Calculated properties

1. monoclinic ScBi<sub>3</sub>Al<sub>2</sub>O<sub>9</sub> (C2/m): MACE-MPA-0 (machine-learned potential) (remark: without LO-TO splitting) top zone-centre optical mode 736 cm^-1
2. Y4CGa2 (I4/mmm): SevenNet-l3i5 (machine-learned potential) (remark: doubtful: it relaxed to a cell whose proportions differ from the given one's by over 8%; without LO-TO splitting) top zone-centre optical mode 405 cm^-1
3. hexagonal Nb<sub>5</sub>Ta (P-62m): PET-OMAD-S (machine-learned potential) (remark: without LO-TO splitting) top zone-centre optical mode 203 cm^-1
4. tetragonal MoW<sub>8</sub> (I4/mmm): MACE-MPA-0 (machine-learned potential) (remark: without LO-TO splitting) top zone-centre optical mode 232 cm^-1
5. trigonal In<sub>2</sub>Al<sub>4</sub>As<sub>5</sub>Sb (P3m1): MACE-MPA-0+D3(BJ) (machine-learned potential) (remark: without LO-TO splitting) top zone-centre optical mode 360 cm^-1
6. monoclinic Zr<sub>4</sub>CoNiGe<sub>2</sub>Si<sub>2</sub> (Cm): PET-OMat-S (machine-learned potential) (remark: without LO-TO splitting) top zone-centre optical mode 401 cm^-1
7. orthorhombic Sc<sub>3</sub>ZnO (Cmcm): DFT (PBEsol) (remark: without LO-TO splitting) top zone-centre optical mode 409 cm^-1
8. cubic YCoZn<sub>4</sub> (F-43m): MACE-MPA-0 (machine-learned potential) (remark: without LO-TO splitting) top zone-centre optical mode 287 cm^-1
9. cubic Cs<sub>2</sub>AuIrCl<sub>6</sub> (Fm-3m): SevenNet-l3i5 (machine-learned potential) (remark: without LO-TO splitting) top zone-centre optical mode 242 cm^-1
10. tetragonal SrAlBi<sub>2</sub> (P4/mmm): HSE06 hybrid DFT (remark: without LO-TO splitting) top zone-centre optical mode 157 cm^-1
11. In3Ga2P4As (I-4m2): GFN1-xTB (tight binding) (remark: without LO-TO splitting) top zone-centre optical mode 354 cm^-1
12. CaCuZn2Se4 (I-42m): PET-OMat-S (machine-learned potential) (remark: without LO-TO splitting) top zone-centre optical mode 211 cm^-1